Calculated properties

Crystal	Case	Theory	Remark	Minimum Hf–O bond length [angstrom]	Distance from Hf to its farthest bonded O neighbor [angstrom]	Length of the Hf–N bond [angstrom]	Hf–N bond length to the adsorbate [angstrom]
aminated monoclinic HfO2(001) (bridging NH2: 3.8 nm⁻², bridging OH: 3.8 nm⁻²)	surface Hf atom (bonded to 5 O and N, and to N of the adsorbate; 1.2 Å below the adsorbate-free surface's top heavy atom) beside intact adsorbed N2H4, adsorbed at an areal density of 0.95/nm²	r2SCAN+rVV10	the surface is metastable, as it has a lower form	2.01	2.24	2.23	2.44